Calculated properties

amorphous In-Ga-Zn-O (In:Ga:Zn = 4:1:1), In atom (bonded to 6 O; 3.99 Å from the defect) at interstitial H (charge -1; as a hydroxyl; nearest metals Ga at 2.4 Å, In at 2.7 Å, In at 2.7 Å, In at 2.9 Å and In at 3.1 Å) by LAK on r2SCAN geometries (remark: such values missed their lab check, which had only other elements; a learned potential made the glass; metals trap two of the electrons, and in HSE06 such forms are almost never as stable as charge +1; includes a lasting rearrangement of the glass) -> indium-115 quadrupolar coupling C_Q 177 MHz
the gas-phase ion-pair formation e⁻ + InCpCl2 → InCpCl⁺ (rearranged) + Cl⁻ + e⁻ by CCSD(T)//ωB97X-D3(BJ) (remark: not checked against measurements) -> thermochemical threshold Eth(0 K) 6.88 eV
Mo in Im-3m, zinc impurity atom on the (110) facet, substitutional Zn on a step-edge Mo site of unreconstructed vicinal (5 4 -1), 11.5 Å wide terraces, one Zn every 8.1 Å along the [1-11] step direction by DFT-PBEsol (remark: converged only to about 0.04 eV) -> work-function shift Δφ with respect to the clean surface -0.01 eV
4H-SiC(0001), with one OH on each top Si atom, recoil ejection of H from the surface, kick along the outward normal to the H atom, which has 1 H-O bond to the surface and is outermost, 0.98 nm² cell at 0 K by RPBE on r2SCAN geometries (remark: not checked against measurements) -> energy cost of removing a neutral hydrogen atom with all atomic positions fixed 4.97 eV
bare InAs(001)-β2(2×4), reaction HCl(g) → Cl* + H* (dissociative adsorption) at the two atoms of one dimer (bare As and bare As), top dimer, 2.96 nm² surface cell by r2SCAN+rVV10 -> d(Cl-As) of the new bond, product 2.40 angstrom, d(H-As) of the new bond, product 1.51 angstrom
non-crystalline In-Ga oxide of metal composition In:Ga = 1:5, O atom (bonded to 3 Ga; 3.11 Å from the defect) at interstitial H (charge -1; as a hydroxyl; nearest metals Ga at 2.3 Å, Ga at 2.5 Å, Ga at 2.6 Å, Ga at 2.7 Å and Ga at 2.9 Å) by LAK on r2SCAN geometries (remark: such values missed their lab check; a learned potential made the glass; metals trap two of the electrons, and in HSE06 such forms are almost never as stable as charge +1; includes a lasting rearrangement of the glass) -> ¹⁷O C_Q 5.59 MHz
wurtzite GaN co-doped with Be (16.7% of cation sites) and Hf (16.7% of cation sites), zero external stress, random alloy modelled by one Ga32Be8Hf8N48 SQS, no domain walls by r2SCAN+rVV10 -> e33^clamped-ion -0.84 C m⁻², e33 − e33^(0), with e33^(0) the clamped-ion term 2.74 C m⁻², unrelaxed-ion elastic constant C33 432 GPa
hydroxylated monoclinic HfO2(-111) slab carrying 2.3 bridging and 2.3 terminal OH groups per square nanometer, band of the bend of CH bonded to two C and Ru (the 2nd highest in wavenumber of 6 such; one mode per cell) at the reacting site after the step O-H* + RuCp2 → O-Ru(C5H5)* + CpH, 1.3 nm² per periodic cell by r2SCAN+rVV10 (remark: such values missed their lab check in r2SCAN+rVV10; the product may have lower forms) -> harmonic frequency ω 1263 cm-1, ω_harm (D in place of H) 990 cm-1
gas-phase protolysis Rh(hfac)(CO)2 + (CH3)2NNH2 → Rh(CH3N(CH3)NH)(CO)2 + Hhfac, Hhfac: hexafluoroacetylacetone (enol), hfac: hexafluoroacetylacetonate by PBE0-D3(BJ)//ωB97X-D3(BJ) (remark: the same calculation in ωB97M-V missed its lab check on transition metals' reaction enthalpies) -> ΔHr(T = 298 K) 61.1 kJ mol⁻¹
non-crystalline In-Ga oxide of metal composition In:Ga = 1:2, O atom (neighbours Ga at 1.83 Å (which has 4 O), Ga at 1.86 Å (4 O), Ga at 1.94 Å (3 O); 3.0 Å from the defect) at an O vacancy (charge 0; the missing O was bonded to 1 In and 2 Ga; nearest metals Ga at 1.6 Å, Ga at 1.7 Å, In at 2.2 Å, In at 3.3 Å and Ga at 3.5 Å), broadening = 1 eV, energy calibrated to expt. ZnO peak by r2SCAN with a full core hole (remark: such values missed their lab check; a learned potential made the glass) -> leading-edge position of the O K-edge XAS at σ_abs = 0.25 Mb 532.72 eV, centroid energy of the O K-edge absorption spectrum between 528 and 548 eV 539.04 eV, energy position of peak 1 of 2 in the O K-edge X-ray absorption near-edge structure 536.8 eV, O K-edge photoabsorption peak location (no. 2 of 2) 544.1 eV
the gas-phase protolysis MoF5 + HCOOH → Mo(HCOO)F4 + HF by PBE0-D3(BJ)//ωB97X-D3(BJ) (remark: the same calculation in ωB97M-V missed its lab check on transition metals' reaction enthalpies) -> ΔHr(T = 298 K) -17.7 kJ mol⁻¹
bixbyite-structure In2O3(111) fluorinated to 3.4 F per nm², ligand transfer F* + Sn(acac)2 → acac* + SnF(acac), which hands acac to a top In atom (originally bonded to 3 O and 3 F), 1.78 nm² slab cell by HSE06-D3(BJ)//r2SCAN+rVV10 (remark: r2SCAN+rVV10 missed its lab check on barriers; a higher saddle may lie on the way; a lower path may exist; the barrier may be largely the molecule's release from another site; the reagent may bind far more strongly at the surface's O) -> E(TS) − E(adsorbed state) 0.93 eV
(Dy, H) co-doped anatase TiO2 (1 Dy_Ti + 1 H_i in 16 f.u.), lowest in energy of the configurations tested, no applied stress, space group Pm by DD-PBE0 on r2SCAN+rVV10 geometries (remark: not checked against measurements; 4f levels left out) -> calculated band-gap energy 3.61 eV
m-O2Zr, (Nb(Zr) + Sc(Zr)) complex, charge -1, spin 1/2, about C1 symmetry, nucleus: Sc with 7 O at 2.07 to 2.32 Å, part of the defect, 3.87 Å from the atom with the most spin by r2SCAN on HSE06 geometries -> net unpaired spin inside the atomic Voronoi polyhedron 0.006 electrons
homogeneous gas-phase protolytic reaction between WH2Cl3 and H2 producing WH3Cl2 and HCl by transition-state theory with Eckart tunneling on PBE0-D3(BJ)//ωB97X-D3(BJ) (remark: the same calculation in ωB97M-V missed its lab check on rates; a structure keeps a stray imaginary mode; strong spin-orbit coupling is left out) -> log10 of the bimolecular rate constant in cm³/(molecule·s) at 100 °C (high-pressure limit) -25.1, log10 of the bimolecular rate constant in cm³/(molecule·s) at 200 °C (high-pressure limit) -22.5, log10 of the bimolecular rate constant in cm³/(molecule·s) at 300 °C (high-pressure limit) -20.7, log10 of the bimolecular rate constant in cm³/(molecule·s) at 400 °C (high-pressure limit) -19.5
splitting of surface-bound Al(CH3)2Cl into adsorbed Al(CH3)2 and one chlorine adatom on the aluminum-terminated (110) face of Al3Ti precovered with 6.4 iodine atoms per square nanometer, slab cell with a surface area of 1.4 nm² by r2SCAN+rVV10//rev-vdW-DF2 (remark: the same calculation in rev-vdW-DF2 missed its lab check on clean surfaces' barriers; the layer has a lower arrangement that the search missed; the saddle has no imaginary mode on a rigid slab; the surface itself rearranges; counts from the reactant's rearranged layer; the top may be too high, as its layer is in a higher form than the reactant's) -> transition-state energy referenced to the vapour-phase reactant 0.19 eV
vapor-phase conversion of ZrHF3 and SiH4 into ZrH2F2 and SiH3F by exchange of ligands by ωB97X-D3(BJ) -> ΔS_rxn at 298 K and 1 bar 14.6 J/(mol K), ΣZPE(products) − ΣZPE(reactants) -0.5 kJ mol⁻¹
wurtzite GaN co-doped with Ca (16.7% of cation sites) and Zr (16.7% of cation sites), (0001)-oriented film at -2% epitaxial strain, biaxial, one Ga32Ca8Zr8N48 special quasirandom structure, uniform switching through the hexagonal layered (h-BN-type) phase by HSE06 on r2SCAN+rVV10 geometries (remark: not checked against measurements) -> ΔEsw (switching barrier) 405.0 meV per formula unit
aniline adsorbed on Ge(111), with one Cl on each top Ge atom, coverage 0.80 per nm², intact by r2SCAN+rVV10 (remark: not checked against measurements) -> binding energy to the surface (negative if bound) -0.41 eV
pair of parallel-oriented MoSi2N4 septuple layers stacked AbBcBbA BcCaCcB from bottom to top, biaxially strained by -2%, stacking written from the bottom layer up, anion sites capitalized by optB86b-vdW (remark: not checked against measurements) -> energy of the valence band top measured from the vacuum level above -5.681 eV, E_CBM − E_vac (top side) -3.556 eV
2-atom tin nucleus on the surface of monolayer MoSe2, most stable configuration found, no reaction with the surface by r2SCAN+rVV10 (remark: this method missed its lab check) -> binding energy per atom relative to isolated adatoms (positive = bound) 0.79 eV, dissociation energy for loss of one atom as an isolated adatom 1.58 eV, cohesive energy per atom of the adsorbed cluster, including its bonding to the surface, vs. free atoms (positive = bound) 1.91 eV
InAlP2 (P-4m2) with Zn on 12.5% of the Al sites (1.4×10²¹ cm⁻³), ordered alloy, periodic array of neutral dopants, at the undoped r2SCAN lattice, no spin-orbit coupling by LAK on r2SCAN geometries (remark: not checked against measurements) -> band velocity renormalization v/v_undoped at the Fermi surface (corrected for Brillouin-zone folding) 1.02, Bloch character of the unfolded band at the Fermi energy 74 %, fraction of the band's weight on zinc at the Fermi surface 5.0 %, contribution of the replaced host atom to the band at the Fermi surface before doping 0.7 %
amorphous In-Ga-Zn-O (In:Ga:Zn = 3:2:1), O atom (neighbours Zn at 2.00 Å (which has 4 O), In at 2.08 Å (5 O), In at 2.23 Å (6 O), In at 2.27 Å (6 O)), defect-free, melt-quenched sample 7, broadened by 1 eV, energy scale aligned to the experimental peak of ZnO by r2SCAN with a full core hole (remark: not checked against measurements; a learned potential made the glass) -> maximum cross-section σ_max of the 1st of 4 O K-edge absorption peaks 1.34 Mb, X-ray absorption cross-section σ at the 2nd of 4 O K-edge peaks 0.68 Mb, oxygen K-edge X-ray absorption cross section at peak 3 of 4 0.65 Mb, O K-edge XAS peak cross-section (peak 4 of 4) 0.45 Mb
GaSb (F-43m) with Be on 1.56% of the Ga sites (2.7×10²⁰ cm⁻³), periodic array of neutral dopants, at the undoped r2SCAN+rVV10 lattice, no spin-orbit coupling by DFT-r2SCAN (remark: not checked against measurements) -> distance of EF below the VB edge 0.162 eV, Fermi level position below the conduction band minimum 0.681 eV